Simulation summary

Cu2ZnSnS4 (Ama2), +2.4% uniaxial strain along [100]; PET-OMat-S (machine-learned potential); total energy per atom referenced to zero strain: 2.164 meV per atom; uniaxial stress (tension positive): 1.422 GPa
tetragonal IrTi, ε_[001] = -1.6%, uniaxial; PET-OMat-S (machine-learned potential); total energy per atom referenced to zero strain: 2.532 meV per atom; uniaxial stress (tension positive): -3.319 GPa
TiV$_{2}$Si$_{2}$C$_{5}$ (P3m1), +1% biaxial strain parallel to (0001), zero out-of-plane strain; mBEEF; total energy per atom referenced to zero strain: 3.385 meV per atom; ⟨σ$_{∥}$⟩ (tension positive): 5.011 GPa
Ti$_{3}$Si$_{5}$C$_{8}$ (P3m1), +2% biaxial strain parallel to (11$\bar{2}$0), zero out-of-plane strain; r2SCAN; total energy per atom referenced to zero strain: 13.19 meV per atom; ⟨σ$_{∥}$⟩ (tension positive): 9.087 GPa
KO (Cmce), -1.5% uniaxial strain along [100]; LDA; total energy per atom referenced to zero strain: 0.752 meV per atom; uniaxial stress (tension positive): -0.911 GPa
NbAs (I4$_{1}$md), uniaxial [110] strain of -2.25%, laterally clamped; PET-OMat-S (machine-learned potential); total energy per atom referenced to zero strain: 10.86 meV per atom; uniaxial stress (tension positive): -8.877 GPa
La2SnBr2 (R-3m), +2% biaxial strain in the (0001) plane; r2SCAN+D3(BJ); total energy per atom referenced to zero strain: 5.828 meV per atom; ⟨σ$_{∥}$⟩ (tension positive): 1.289 GPa
InP, [001], [110] shear strain component = +4.5%; Vashishta (force field); total energy per atom referenced to zero strain: 5.894 meV per atom; τ: 1.654 GPa
gray As, ε$_{biax}$ = -2.4% in the (0001) plane; PBEsol+D3(BJ) (remark: doubtful: it relaxed to a cell whose proportions differ from the given one's by over 8%); total energy per atom referenced to zero strain: 12.04 meV per atom; ⟨σ$_{∥}$⟩ (tension positive): -3.215 GPa
rocksalt CdSe, ε_[001] = +1.5%, uniaxial; MACE-MPA-0 (machine-learned potential); total energy per atom referenced to zero strain: 1.142 meV per atom; uniaxial stress (tension positive): 0.997 GPa
Pd5Cu4 (I4/mmm), -2% biaxial strain in the (100) plane; EAM (force field); total energy per atom referenced to zero strain: 7.548 meV per atom; ⟨σ$_{∥}$⟩ (tension positive): -4.393 GPa
In4GaAlN6 (P3, no. 143), [11-20], [1-100] shear strain component = +4.5%; CHGNet 0.3.0 (machine-learned potential); total energy per atom referenced to zero strain: 3.305 meV per atom; τ: 1.711 GPa
V$_{2}$Zr$_{2}$B$_{3}$ (C2/m), ε$_{biax}$ = -1% in the (010) plane; MACE-MPA-0 (machine-learned potential); total energy per atom referenced to zero strain: 2.080 meV per atom; ⟨σ$_{∥}$⟩ (tension positive): -2.430 GPa
ZnHg$_{2}$Cd$_{3}$Te$_{6}$ (Cm), +3% biaxial strain parallel to (001), zero out-of-plane strain; PET-MAD-S 1.6 (machine-learned potential); total energy per atom referenced to zero strain: 16.22 meV per atom; ⟨σ$_{∥}$⟩ (tension positive): 2.390 GPa
C$_{4}$H$_{8}$N$_{10}$O$_{8}$ (P$\bar{1}$), ε$_{biax}$ = +0.8% in the (010) plane; r2SCAN+D3(BJ); total energy per atom referenced to zero strain: 0.108 meV per atom; ⟨σ$_{∥}$⟩ (tension positive): 0.224 GPa
Ni$_{2}$Co$_{4}$Fe (R3m), -1.5% biaxial strain parallel to (0001), zero out-of-plane strain; SevenNet-0 (machine-learned potential); total energy per atom referenced to zero strain: 9.513 meV per atom; ⟨σ$_{∥}$⟩ (tension positive): -11.37 GPa
Si2H2Cl4 (P21/c), +1.5% uniaxial strain along [001], other dimensions held; rVV10; total energy per atom referenced to zero strain: 0.195 meV per atom; uniaxial stress (tension positive): 0.183 GPa
PdNbSi (Pnma), ε_[100] = +1%, uniaxial; PET-MAD-S 1.6 (machine-learned potential); total energy per atom referenced to zero strain: 0.748 meV per atom; uniaxial stress (tension positive): 1.589 GPa
Sn$_{2}$Si$_{5}$C (I$\bar{4}$), +3.6% biaxial strain parallel to (001), zero out-of-plane strain; vdW-DF-cx; total energy per atom referenced to zero strain: 30.28 meV per atom; ⟨σ$_{∥}$⟩ (tension positive): 6.061 GPa
anatase (TiO$_{2}$), ε$_{biax}$ = +1% in the (001) plane; PET-OMat-S (machine-learned potential); total energy per atom referenced to zero strain: 2.133 meV per atom; ⟨σ$_{∥}$⟩ (tension positive): 2.883 GPa
Sc$_{4}$As$_{2}$Se$_{3}$ (C2/m), ε_[010] = +3%, uniaxial; PBEsol; total energy per atom referenced to zero strain: 5.505 meV per atom; uniaxial stress (tension positive): 2.781 GPa
BiInHg$_{2}$Sr (C2/m), ε$_{biax}$ = -1% in the (010) plane; PBEsol; total energy per atom referenced to zero strain: 0.727 meV per atom; ⟨σ$_{∥}$⟩ (tension positive): -0.475 GPa
rhombohedral BiBaO$_{3}$, ε_[0001] = -3%, uniaxial; SCAN+rVV10; total energy per atom referenced to zero strain: 6.546 meV per atom; uniaxial stress (tension positive): -4.139 GPa
PdNiLa$_{4}$N$_{4}$ (Cmmm), ε$_{biax}$ = +2.4% in the (001) plane; PET-OMat-S (machine-learned potential); total energy per atom referenced to zero strain: 12.61 meV per atom; ⟨σ$_{∥}$⟩ (tension positive): 4.555 GPa